According to WC, Pd3CuZr3Si2 (space group P-62m) (remark: doubtful: it includes the strain energy of another functional's geometry) has a mixing energy relative to Zr3Cu4Si2 and Zr3Pd4Si2 in the P31m structure of -57.35 meV/atom. According to WC, Pd2Cu2Zr3Si2 (space group Amm2) (remark: doubtful: it includes the strain energy of another functional's geometry) has a mixing energy relative to Zr3Cu4Si2 and Zr3Pd4Si2 in the P31m structure of -40.48 meV/atom.